{"formula": "LiAgCl4", "sg": "C2/c", "xc": "r2SCAN+rVV10", "lattice thermal conductivity in r2SCAN with dispersion forces at 300 K in the best direction [W/(m K)]": 1.5}
{"formula": "NaMnCl4", "sg": "P2/c", "case": "temperature: 300", "xc": "r2SCAN+rVV10", "remark": "without scattering by spins", "lattice thermal conductivity in r2SCAN with dispersion forces at 300 K in the best direction [W/(m K)]": 1.2, "mean lattice thermal conductivity with one isotope of each element at 300 K by the Boltzmann equation in r2SCAN [W/(m K)]": 0.84, "lattice thermal conductivity along a at 300 K by the Boltzmann equation in r2SCAN [W/(m K)]": 0.81, "lattice thermal conductivity along b at 300 K by the Boltzmann equation in r2SCAN [W/(m K)]": 0.70, "lattice thermal conductivity along c at 300 K by the Boltzmann equation in r2SCAN [W/(m K)]": 0.93}
{"formula": "InSiSe3", "sg": "P-31m", "xc": "r2SCAN+rVV10", "lattice thermal conductivity in r2SCAN with dispersion forces at 300 K in the best direction [W/(m K)]": 4.2}
{"formula": "orthorhombic GeS", "xc": "r2SCAN+rVV10", "lattice thermal conductivity in r2SCAN with dispersion forces at 300 K in the best direction [W/(m K)]": 11.0}
{"formula": "TiS3", "sg": "P21/m", "xc": "r2SCAN+D4", "lattice thermal conductivity in r2SCAN with dispersion forces at 300 K in the best direction [W/(m K)]": 16.6}
{"formula": "MgAl2S4", "sg": "P-3m1", "xc": "r2SCAN+rVV10", "lattice thermal conductivity in r2SCAN with dispersion forces at 300 K in the best direction [W/(m K)]": 26.6}
{"formula": "ordered Sn0.5Ge0.5S2", "sg": "P2/m", "xc": "r2SCAN+rVV10", "lattice thermal conductivity in r2SCAN with dispersion forces at 300 K in the best direction [W/(m K)]": 9.5}